Calculated properties

When ScBN$_{2}$ in P3m1, no. 156 is calculated with PBE, the V/N is 10.3 Å³ per atom.
We ran PBE on the (001) surface of γ-SnF2 in P41212 (10.2 Å film) and found that its VBM depth below vacuum is 5.19 eV.
When the (11-20) surface plane of TaW$_{2}$C$_{3}$ in P-6m2, no. 187 (d$_{slab}$ = 4.4 Å) is calculated with PBEsol, the density of states N(E) averaged over approximately E$_{F}$ ± 0.2 eV is 0.746 states/eV per atom.
When a neutral antimony vacancy defect in Sr$_{2}$GaSbO$_{6}$ in I4/m, no. 87 (40-atom cell, μ$_{i}$ = μ$_{i}$(pure element)) is calculated with MACE-MPA-0 (machine-learned potential), the E$_{form}$ is 10.51 eV.
When a neutral thorium vacancy defect in ThSiS in I4/mmm, no. 139 (30-atom cell, μ$_{i}$ = μ$_{i}$(pure element)) is calculated with r2SCAN (remark: doubtful), the E$_{form}$ is 5.38 eV.
We ran SCAN on the (001) surface plane of anatase-type ZrO$_{2}$ (d$_{slab}$ = 5.3 Å) (remark: doubtful: it includes the strain energy of another functional's geometry) and found that its surface energy σ is 1.29 J/m^2. Experimentally, ZrO2 (monoclinic, P21/c) has a mean surface energy of 3.4 J/m² (surface enthalpy, anhydrous surface, averaged over facets, calorimetry on nanoparticles).
When the (110) surface plane of B1 KF (d$_{slab}$ = 5.6 Å) is calculated with PBE (remark: doubtful: it includes the strain energy of another functional's geometry), the surface energy σ is 0.41 J/m^2.
We ran PBEsol on AlGa$_{2}$BNP$_{3}$ in Pm, no. 6 and found that its average distance between each Ga atom and its closest neighbour is 2.012 Å and its average distance between each Al atom and its closest neighbour is 1.892 Å.
We ran PBE on a neutral S vacancy (next to 1 Cu and 3 Zr) in LiCuZr4S8 in I-4m2 (28-atom cell) and found that its average outward relaxation of the first-neighbor shell around the defect is 0.458 Å and its maximum change in position of a host atom is 0.578 Å.
We ran r2SCAN on a (110) film of ScRu (about 9 Å thick, with Al for the outermost Sc) and found that its electron work function is 4.61 eV.
When the (001) surface plane of KMnS$_{2}$ in C2/c, no. 15 (d$_{slab}$ = 7.3 Å) is calculated with PBE, the net magnetic moment μ is 0.67 Bohr magnetons per atom.
We ran PW91 on the (11-20) surface plane of MgTiNi$_{2}$Bi$_{2}$ in R3m, no. 160 (d$_{slab}$ = 4.3 Å) (remark: doubtful: it includes the strain energy of another functional's geometry) and found that its surface energy σ is 0.90 J/m^2.
We ran PBE on BaPCl in Cc (remark: doubtful) and found that its average electron effective mass is 0.49 m_e.
We ran WC on a sheet of Cr$_{2}$Si$_{2}$TeS$_{5}$ (remark: not the ground state) and found that its net magnetic moment μ is 0.60 Bohr magnetons per atom.
We ran LDA on an antimony atom occupying a tellurium lattice site (site 2 of 6) in HfZrSeTe$_{3}$ in P3m1, no. 156 (1 of 18 replaced) and found that its density of states N(E) averaged over approximately E$_{F}$ ± 0.4 eV is 0.346 states/eV per atom.
When the (11-20) surface plane of CuInSe$_{2}$ in R3m, no. 160 (d$_{slab}$ = 8.2 Å) is calculated with PBEsol, the calculated lowest direct band-gap energy E$_{dir}$ is 0.325 eV. In experiments on bulk CuInSe2 (chalcopyrite, I-42d), the band gap is 1.0 eV (direct).
We ran r2SCAN on a sheet of MgFeClI$_{3}$ and found that its length of lattice vector a is 3.968 Å, its length of lattice vector b is 6.966 Å, its average nearest-neighbor distance ⟨d$_{NN}$⟩ is 2.698 Å, its thickness between the outermost atoms is 3.379 Å and its average distance from I to its 3 nearest neighbors is 2.866 Å.
We ran MACE-MPA-0 (machine-learned potential) on a neutral arsenic vacancy defect (site 2 of 3) in ordered AlAs$_{0.5}$P$_{0.5}$ in P3m1, no. 156 (48-atom cell, μ$_{i}$ = μ$_{i}$(pure element)) and found that its E$_{form}$ is 3.24 eV.
We ran PBE+D3 on a tellurium atom occupying an antimony lattice site (next to 2 Al and 2 Ga) in ordered Ga$_{0.75}$Al$_{0.25}$Sb in Pmm2, no. 25 (1 of 16 replaced) (remark: doubtful: it includes the strain energy of another functional's geometry) and found that its substitution energy is 0.22 eV.
We ran PBEsol on a neutral As-on-Sb antisite (site 3 of 3) in Cu8Sb3As in P4mm (24-atom cell) and found that its density of states N(E) averaged over approximately E$_{F}$ ± 0.4 eV is 0.315 states/eV per atom.
When the (010) surface of KEuAu2Al2 in Cm (4.9 Å film) is calculated with PBE, the average nearest-neighbor distance ⟨d$_{NN}$⟩ is 2.795 Å, the film thickness measured between the outermost atomic centers is 4.780 Å and the minimum interatomic distance is 2.510 Å.
When a sheet of NbW$_{3}$S$_{5}$Se$_{3}$ in Cm, no. 8 (1-layer slab) is calculated with r2SCAN, the density of states N(E) averaged over approximately E$_{F}$ ± 0.2 eV is 0.421 states/eV per atom.
We ran HSE06 on a neutral lithium vacancy defect in Li$_{2}$SbNbO$_{6}$ in R-3, no. 148 (40-atom supercell) and found that its calculated largest spacing between adjacent energy levels near the Fermi level is 3.866 eV, its calculated electronic gap between occupied and empty levels is 0.000 eV, its total spin magnetic moment of the cell is 1 Bohr magnetons and its largest local magnetic moment (spin contribution) is 0.178 Bohr magnetons.
We ran PBEsol on a (111) film of MnNi3 (about 8 Å thick) and found that its electron work function is 4.95 eV.
We ran PBE on CoAgAs$_{2}$ in P-3m1, no. 164 and found that its formation energy per atom is -0.05 eV atom⁻¹.
We ran PBE+D4 on Ga substituting for Si in alpha-quartz SiO2 in P3121 (1 in 9) and found that its calculated largest spacing between adjacent energy levels near the Fermi level is 5.552 eV and its calculated electronic gap between occupied and empty levels is 0.000 eV. When undoped SiO2 (quartz, P3121) is measured, the band gap is 9.0 eV (approximate).
When As substituting for Se in ZrSSe in P3m1 (1 in 9) is calculated with PBE+D3(BJ), the length of lattice vector a is 3.677 Å, the cell parameter along the c axis is 5.832 Å, the average distance from the dopant site to its 3 nearest neighbors is 2.695 Å and the per-atom volume change ΔV/V$_{0}$ is -1.447 %.
When a tantalum atom occupying a hafnium lattice site in HfGeO$_{4}$ in Pmn2$_{1}$, no. 31 (1 of 4 replaced) is calculated with PBE (remark: doubtful: it includes the strain energy of another functional's geometry), the substitution energy is 2.26 eV.
When LaAu$_{3}$ in P6$_{3}$/mmc, no. 194 is calculated with PET-MAD-S 1.6 (machine-learned potential), the V/N is 22.6 Å³ per atom.
When a neutral aluminum vacancy defect (site 3 of 3) in Al$_{3}$Ta$_{3}$N$_{8}$ in Pm, no. 6 (42-atom supercell) is calculated with r2SCAN0 (remark: doubtful), the calculated largest spacing between adjacent energy levels near the Fermi level is 1.752 eV.
When a (110) film of AuMg (ca. 9 Å thick, outermost gold exchanged for silver) is calculated with PBEsol, the average nearest-neighbor distance ⟨d$_{NN}$⟩ is 2.807 Å, the thickness between the outermost atoms is 7.100 Å and the distance from a substituent to the closest unsubstituted atom of the slab is 2.812 Å.
When the (100) surface plane of MnFeGe$_{4}$ in I422, no. 97 (d$_{slab}$ = 11.9 Å) is calculated with PBE, the density of states N(E) averaged over approximately E$_{F}$ ± 0.2 eV is 0.610 states/eV per atom, the spin polarization near E$_{F}$ is -31.06 % and the largest local magnetic moment (spin contribution) is 3.161 Bohr magnetons.